Calculated properties

isolated neutral C–Ni atom pair, lowest electronic state found, relative to the separate atoms by scalar-relativistic Hartree-Fock (remark: not checked against measurements) → interaction energy (0.35 Å apart) 946.1 eV, interaction energy (0.4 Å apart) 678.1 eV, interaction energy (0.45 Å apart) 491.6 eV, interaction energy (0.5 Å apart) 355.2 eV, interaction energy (0.6 Å apart) 182.7 eV, interaction energy (0.7 Å apart) 97.07 eV
elementary step CH2C(C)CH* + * → CH2C(C)C* + H* on Ru(0001) by optB88-vdW//rev-vdW-DF2 (remark: the same calculation in rev-vdW-DF2 missed its lab check) → activation barrier from the adsorbed reactant 0.85 eV
one Bi atom on free-standing monolayer 1H-MoS2 with one Mo vacancy, where it lands by r²SCAN+rVV10 (remark: this method missed its lab check) → distance from the sheet's mid-plane 2.75 Å
glassy InGaZnO4, Zn atom (bonded to 4 O; 3.66 Å from the defect) at an O vacancy (charge +2; the missing O was bonded to 2 Ga and 1 Zn; nearest metals Ga at 2.1 Å, Zn at 2.2 Å, Ga at 2.6 Å, Zn at 3.0 Å and In at 3.2 Å) by LAK on r²SCAN geometries (remark: such values missed their lab check; a learned potential made the glass) → quadrupole coupling C_Q of ⁶⁷Zn -19.9 MHz